DFT results

| Formula | Symmetry | Case | Theory | Remark | Result |
|---|---|---|---|---|---|
| InGaZnO4 in a low-density amorphous state at 5.53 g/cm³ | - | O atom (bonded to 1 In, 1 Ga and 2 Zn; to 2 In, 1 Ga and 1 Zn without the defect; 2.78 Å from the defect) at an O vacancy (charge +2; the missing O was bonded to 2 In and 2 Zn; nearest metals In at 2.0 Å, Zn at 2.5 Å, In at 2.6 Å, Zn at 3.1 Å and Zn at 3.3 Å) | LAK on r2SCAN geometries | such values missed their lab check; a learned potential made the glass; includes a lasting rearrangement of the glass | C_Q(¹⁷O) 3.18 MHz |
| SiH2Cl2 adsorbed on Ru(0001) bearing a monolayer H overlayer in fcc hollows | - | non-dissociative adsorption, θ = 0.99 nm⁻² | r2SCAN+rVV10 | not checked against measurements | adsorption energy, negative when adsorption is favourable -0.38 eV |
| clean α-Al2O3(0001) slab | - | C atom (bonded to 3 H and C; one of 2 alike) of intact adsorbed GaEt3, adsorbed at an areal density of 0.73/nm² | r2SCAN ΔSCF on r2SCAN+rVV10 geometries | its lab check passed, but had no case like this; at best metastable, as a reacted form is lower | C 1s BE (vs. E_vac of the adsorbate-free surface, one-point calibration to experiment) 289.74 eV |
| wolfram (W) | Im-3m | self-supporting film (orientation (110), thickness 4.04 nm), 18-layer slab at 300 K, current in the [001] direction | PBEsol on rescaled r2SCAN geometries | not checked against measurements | ballistic Landauer conductance per width 52.8 G₀/nm; ballistic conductance per unit cross-sectional area 1.02 ×10¹⁵ S/m²; ballistic conductance per unit area relative to bulk 1.03; conductivity relative to bulk at the same constant relaxation time 0.939 |
| (101) surface of α-cristobalite SiO2 with 4.9 Q³ silanols/nm² | - | band of the O-H stretch of hydrogen-bonded OH bonded to Si (the higher in wavenumber of 2 such; one mode per cell) at the reacting site after the step O-SiH3* + H2O → O-SiH2(OH)* + H2 (earlier: SiH3(NiPr2) binds at O-H and loses NiPr2 as HNiPr2), cell covering 1.6 square nanometres | r2SCAN+rVV10 | not checked against measurements; the product may have lower forms | IR intensity per cell with the field normal to the surface 66 km/mol |
| the reaction CH2NH* → CHNH* + H* on Sc/Si-terminated ScSi(010) (axes c < a < b) | - | - | r2SCAN+rVV10//rev-vdW-DF2 | not checked against measurements | ΔEr (each adsorbed species calculated separately) -0.02 eV |
| diamond cubic Si | Fd-3m | interstitial C, charge -1, spin 1/2, about Cs symmetry, nucleus: Si with 1 C at 1.80 Å and 3 Si at 2.33 to 2.44 Å, 3.02 Å from the atom with the most spin | HSE | - | atomic spin population (Voronoi partitioning) 0.016 electrons; Ns↑ − Ns↓ in the atom's PAW sphere 0.007 electrons; p-orbital spin population in the atom's PAW sphere 0.004 electrons; d contribution to the site's PAW-sphere spin magnetisation 0.001 electrons |
| clean AlN (10-10) facet | - | reaction GaCl3(g) → GaCl2* + Cl* (dissociative adsorption; GaCl2 goes to the N atom and Cl to the Al atom) at two bonded surface atoms (bare Al and bare N), cell cross-section 1.23 nm² parallel to the surface | rev-vdW-DF2//r2SCAN+rVV10 | not checked against measurements | reactant adsorption energy (negative if bound) -3.64 eV; energy change on going from the separated reactants to the product -3.76 eV |
| TiN(100) surface carrying 2.8 adsorbed oxygen atoms per nm², with no adsorbates beforehand | - | reaction 1/2 O2(g) → O(surface), simulation cell with a 0.71 nm² cross-section parallel to the surface | rev-vdW-DF2//r2SCAN+rVV10 | not checked against measurements; a rebuilt layer, which a real surface needn't reach | ΔEr averaged over coverage from 0 to this value -2.89 eV; ΔEr averaged over the coverage interval starting at 1.4 nm⁻² and ending at this coverage -2.76 eV |
| H2S adsorbed on hydroxylated monoclinic HfO2(-111), with 2.3 terminal OH, 2.3 bridging OH and 2.3 H2O per nm² | - | coverage 0.76 per nm², intact | HSE06-D3//r2SCAN+rVV10 | not checked against measurements; at best metastable, as a reacted form is lower in r2SCAN+rVV10 | adsorption energy, negative when adsorption is favourable -0.72 eV |
| gas-phase ion-pair formation e⁻ + SiMe3(CH2tBu) → SiMe3⁻ + CH2tBu⁺ (rearranged) + e⁻ | - | - | r2SCAN-D4//ωB97X-D3(BJ) | not checked against measurements | thermochemical threshold Eth(0 K) 9.19 eV |
| Ca–In pair (neutral atoms, isolated) | - | lowest electronic state found, relative to the separated-atom limit | scalar-relativistic MP2 | not checked against measurements | E_int at R = 2.2 Å 2.269 eV; E_int at R = 2.4 Å 1.048 eV; E_int at R = 2.6 Å 0.489 eV; E_int at R = 2.8 Å 0.143 eV |
| RuTi | Pm-3m | V_Ti–H complex, H coordinated by 2 Ru and 2 Ti, vacancy formation energy included, H referenced to H2 gas and removed Ti to elemental Ti | RPBE on rescaled r2SCAN geometries | not checked against measurements | E_sol (no ZPE) 3.15 eV |
| cobalt disilicide (CoSi2) | Fm-3m | self-supporting film (orientation (111), thickness 0.61 nm), 6 atomic planes, both sides ending in Si 0.77 Å above the adjacent Co plane as cut, ordered H overlayer adsorbed on the upper side at 8.2 atoms nm⁻², current in the [1-21] direction at 300 K | PBEsol on rescaled r2SCAN geometries | not checked against measurements | ballistic Landauer conductance per unit width at μ − EF = -0.2 eV 5.65 G₀/nm; ballistic Landauer conductance per unit width at μ − EF = -0.1 eV 4.92 G₀/nm; ballistic Landauer conductance per unit width at μ − EF = +0.1 eV 4.12 G₀/nm; ballistic Landauer conductance per unit width at μ − EF = +0.2 eV 4.19 G₀/nm |
| amorphous Ga2O3 (a-Ga2O3) | - | Ga atom (neighbours O at 1.94, 1.94, 1.98, 1.99, 2.02 and 2.11 Å; nearest metal Ga at 2.77 Å; 2.63 Å from the defect) at interstitial H (charge 0; as a hydroxyl; nearest metals Ga at 2.1 Å, Ga at 2.5 Å, Ga at 2.6 Å, Ga at 3.0 Å and Ga at 3.0 Å) | HSE06 on r2SCAN geometries | a learned potential made the glass; it may ionize in a larger cell; this form is never the stable one in HSE06 | Ns↑ − Ns↓ in the atom's PAW sphere 0.004 electrons; p-orbital spin population in the atom's PAW sphere 0.002 electrons; l = 2 spin population in the atom's PAW augmentation sphere 0.001 electrons |
| bare NiSi(010), in the setting Pnma, whose b is the shortest axis | - | surface Si atom (bonded to 4 Ni and Si, and to C of the adsorbate; 0.1 Å above the adsorbate-free surface's top heavy atom) beside reacted CF2 (split into CF (on Ni and Si) and F (on Si)), coverage 0.89 per nm² | r2SCAN on r2SCAN+rVV10 geometries | the thin slab distorts; the surface is metastable, as it has a lower form; other products may be lower | initial-state Bader charge of Si (no core hole) 0.96 e; atoms-in-molecules (AIM) charge on Si with the core vacancy present and its charge counted 0.07 e |
| HNMe2 adsorbed on Si0.5Ge0.5(100)-(2×1), with one H on each dimer atom | - | coverage 0.82 per nm², intact | r2SCAN+rVV10 | one random arrangement of the alloy | Bader charge on the adsorbate (net, positive for electron loss) 0.00 e; vacuum-level change caused by the adsorbate -0.30 eV |
| Ru3Sn7 | Im-3m | geometry optimized at the r²SCAN level | HSE06 + Boltzmann transport with a constant mean free path | the same calculation in r2SCAN missed its lab check | apparent charge-carrier density from the modulus of the mean Hall constant at 295 K 0.661 ×10²² cm⁻³; Hall mobility per nm of mean free path at 295 K 3.68 cm² V⁻¹ s⁻¹ |
| CH4 dissociation to CH3 + H on Rh(111) with 7.9 preadsorbed CH3 per nm² | - | 1.01 nm² of surface per periodic cell | r2SCAN+rVV10//rev-vdW-DF2 | the same calculation in rev-vdW-DF2 missed its lab check on clean surfaces' barriers; the barrier may be too high, as the path starts above the reactants' lowest state; the layer rearranges into a higher form than its reference, and a lower one may exist; the search may have missed a lower arrangement of the layer; the slab's lower magnetic state isn't used | activation barrier relative to the adsorbed reactant 1.53 eV; ETS − E(gas-phase reactant) 1.40 eV; transition-state energy relative to that on the clean surface, both referenced to the gas phase 1.03 eV |
| H adsorbed on clean Mo(110), coverage 10.7 nm⁻² | - | simulation cell with a 0.84 nm² cross-section parallel to the surface | RPBE//r2SCAN+rVV10 | r2SCAN+rVV10 missed its lab check on level shifts | work function (WF) 4.48 eV; change in work function from the unmodified surface 0.10 eV |
| Al2Sc | Fd-3m | 0.2 at.% excess Sc | RPBE + transition-state theory with r2SCAN vibrations | the same calculation in r2SCAN missed its lab check on diffusion in compounds; a lower path may exist | activation energy for net-transport (not tracer) diffusion of Al at 300 °C 1.42 eV; log10 D_Al (cm²/s) at 100 °C, net transport, not tracer -21.6; log10 D_Al (cm²/s) at 300 °C, net transport, not tracer -14.9; log10 D_Al (cm²/s) at 400 °C, net transport, not tracer -13.0 |
| gas-phase reaction Zn(iPr)2 + NH3 → Zn(iPr)(NH2) + C3H8 | - | - | transition-state theory on ωB97M(2)//PBE0-D3(BJ) | not checked against measurements; the barrier from the reactants' complex may be much higher | common logarithm of the pseudo-unimolecular rate constant in s⁻¹ at 200 °C with the co-reactant at 100 Pa -10.3; common logarithm of the pseudo-unimolecular rate constant in s⁻¹ at 300 °C with the co-reactant at 100 Pa -8.0; common logarithm of the pseudo-unimolecular rate constant in s⁻¹ at 400 °C with the co-reactant at 100 Pa -6.5 |
| clean Cu(111) | - | reaction HCOOH → CHO2* + H* (by C-H scission), in-plane cell area 0.88 nm², pressure of the gas 10 Pa | transition-state theory on optB88-vdW//r2SCAN+rVV10 | r2SCAN+rVV10 missed its lab check on sticking probabilities; assumes that the H is carried off; with estimated vibrations | log10(r_net / s⁻¹) per site at 150 °C, competing reactions neglected -7.4; log10(r_net / s⁻¹) per site at 250 °C, competing reactions neglected -5.8; log10(r_net / s⁻¹) per site at 350 °C, competing reactions neglected -4.6; log10(r_net / s⁻¹) per site at 450 °C, competing reactions neglected -3.8 |
| carbon (C) | Fd-3m | 1/2[1-10](111) slip, shuffle set, free-hole concentration of 10×10²⁰ cm⁻³ | PBEsol on r2SCAN geometries | not checked against measurements | unstable stacking-fault energy, relaxed only along the normal 9487 mJ/m² |
| amorphous In-Ga-Zn oxide (In:Ga:Zn = 3:1:2) | - | O atom (bonded to 2 In and 1 Ga at 1.82 to 2.04 Å), defect-free, quenched sample 3 | r2SCAN with semicore states | such values missed their lab check; a learned potential made the glass | C_Q(¹⁷O) 5.51 MHz |
| 4H-carborundum | - | Zn on the C site, 4H phase, defect on the C h site, charge state -1, 1 unpaired spin, without free-carrier scattering, orientationally averaged | PBEsol (partly with r2SCAN force constants) + T-matrix and Boltzmann transport | the same calculation in r2SCAN missed its lab check on dopants that give free carriers; the defect's scattering is probably a little low; leaves out scattering by the defect's spin or reorientation; rough, as its electronic state depends on the k-points; sensitive to a small gap between the defect's levels | defect concentration for a 10% reduction in lattice thermal conductivity at 300 K 7.6e+17 per cm³; defect concentration for a 50% reduction in lattice thermal conductivity at 300 K 1.8e+19 per cm³ |
| clean RuAl(110) surface | - | reacted MeSH (split into CH3S (on Ru) and H (on Ru)), adsorbed at an areal density of 1.00/nm² | r2SCAN on r2SCAN+rVV10 geometries | other products may be lower | work function with the adsorbate present 4.36 eV |
| gaseous Ge(GeH3)Cl3 | - | name: trichloro(germyl)germane | B2GP-PLYP-D3(BJ)//ωB97X-D3(BJ) | - | vertical ionization energy 10.53 eV |
| gaseous InCl3 | - | name: indium trichloride | ωB97M-V//ωB97X-D3(BJ) | not checked against measurements | vertical ionization energy 11.90 eV; adiabatic IP 11.01 eV; vertical electron affinity 1.07 eV; adiabatic electron affinity 2.43 eV; anion vertical electron detachment energy (VEDE) 3.48 eV |
| F2 adsorbed on the clean Co(0001) surface | - | coverage 1.19 per nm², reacted: split into 2 × F (on Co), 1 F-F bond opened | RPBE | - | shortest F-Co bond length between adsorbate and surface 2.05 Å |